crystal; system; theory; remark; result
amorphous Si3N4 with 4.3 F and 4.3 NH per nm²; "etch step ClF3(g) → ClF2 (on a further N) + F (on the site's own Si), with none of the surface's bonds parted (the first reaction of ClF3 near the Si-N back bond of (*N)SiF3; once the site has reacted with 2 HF), at a site with one Si that starts bonded to F at 1.57, F at 1.58, F at 1.58 and N at 1.67 Å, 1.16 nm² cell"; rev-vdW-DF2//r2SCAN+rVV10; "r2SCAN+rVV10 missed its lab check on barriers; another bond may react more easily; its edge-sharing tetrahedra may be unusually reactive; one patch of a glass that a learned potential made; one site of one small amorphous model; the product is barely a minimum; the surface is metastable, as it has a lower form"; Ea (reverse) -0.02 eV
low-cristobalite SiO2(101) with 4.9 NH2 per square nanometre; "etch step (*O)SiF3 + HF(g) + H2O(g) → *OH + H2O(g) + SiF4(g) (HF breaking the last Si-O back bond, with H2O as the proton's relay; once the site has reacted with 2 HF), cell area 1.63 nm²"; HSE06-D3(BJ)//r2SCAN+rVV10 with a ωB97M-V cluster correction; "r2SCAN+rVV10 missed its lab check on barriers; a higher saddle may lie on the way; a lower path may exist; the saddle covers only a later part of the step; the saddle covers only part of the step; the surface is metastable, as it has a lower form"; reverse barrier height measured from the adsorbed product state 0.42 eV
Cl-terminated Si0.5Ge0.5(100)-(2×1) surface with one Cl per dimer atom; etch step Cl(g) → Cl (on its neighbour Si), with none of the surface's bonds parted (the first reaction of Cl• near the Si-Si back bond of (*GeCl)(*Si)2SiCl), near the site: one Si atom starts bonded to Si at 2.35, Ge at 2.38, Ge at 2.40, Ge at 2.40 Å, 1.22 nm² cell; HSE06-D3(BJ)//r2SCAN+rVV10; "this method missed its lab check on barriers; another bond may react more easily; its electronic state is in doubt; one random arrangement of the alloy; semilocal DFT tends to lower or remove radicals' barriers; the etchant has already bound at the start; the saddle covers only part of the step; the saddle may be that of another motion"; Eb,rev 0.28 eV
(001)-(2×1) surface of Ge, clean away from the reaction site; "reaction NH2* → NH* + H* (decomposition of an adsorbed fragment; the group's H moves to a surface Ge atom that is two bonds from its site, and its N atom bonds to a surface Ge atom that is bonded to its site) at neighbouring atoms of two dimers in one row (Ge-NH2 and Ge-H), 2.56 nm² supercell"; HSE06-D3(BJ)//r2SCAN+rVV10; "r2SCAN+rVV10 missed its lab check on barriers; a spin crossing wasn't calculated; a state with two lone dangling bonds may have a lower, spin-polarized form; its electronic state is in doubt; may be too high, as neighbouring dimers tilt alike at a saddle"; energy barrier of the reverse step 1.15 eV
slab of AlN(10-10) with one NH2 adsorbed at each top-layer Al site and one H at each top-layer N site; etch step *Al + *NH2 + HCl(g) + H2O(g) → *Al-Cl + H2O(g) + NH3(g) (HCl turning NH2 into NH3, with H2O as the proton's relay), cell area 0.93 nm²; RPBE//r2SCAN+rVV10; "not checked against measurements; a higher saddle may lie on the way; the saddle covers only a later part of the step; the saddle covers only part of the step"; reverse barrier height measured from the adsorbed product state 1.00 eV
a regular Si-Si bond near the interface of SiO2 on Si(001) (model 2); 1.9 Å into the Si from interface 1, total charge +1, reaction: Si-H-Si → Si-Si + H on a nearby anion; r²SCAN; "one path at one site in one model; the products have a lower arrangement; not checked against measurements"; "ETS − EFS 0.54 eV; energy of reaction (final minus initial state) 0.91 eV"
otherwise hydrogen-covered silicon (001)-(2×1) surface with SB steps in the rebonded configuration; "reaction SiH2CH3* + H* → SiH2* + CH4(g) (elimination from an adsorbed fragment; the group's CH3 leaves with the other site's H) at two neighbouring rebonded atoms at a step's foot (Si-SiH2CH3 and Si-H), 4.73 nm² supercell"; rev-vdW-DF2//r2SCAN+rVV10; "not checked against measurements; other bonds change too; the path's product lies well above the lowest"; activation energy of the reverse reaction starting from the adsorbed products 1.57 eV